Computed values

Co2Pt [Cmcm]
functional: DFT (r2SCAN)
states at the Fermi level: 0.53 per eV per atom

tetragonal AlPt₂Si [P4mm]
functional: DFT (r2SCAN)
states at the Fermi level: 0.31 per eV per atom

orthorhombic diruthenium phosphide [Pnma]
functional: DFT (r2SCAN)
states at the Fermi level: 0.67 per eV per atom

tetragonal GaZn₂MgSr [I4mm]
functional: DFT (r2SCAN)
states at the Fermi level: 0.44 per eV per atom